Calculated properties

Calculations on tetragonal KAlS₂ (I-42d, #122) with PBE yield a theoretical smallest direct gap of 3.66 eV.
With r2SCAN+rVV10, we obtain for SrLaNI2 (C2/m) an E_form of -1.76 eV atom⁻¹.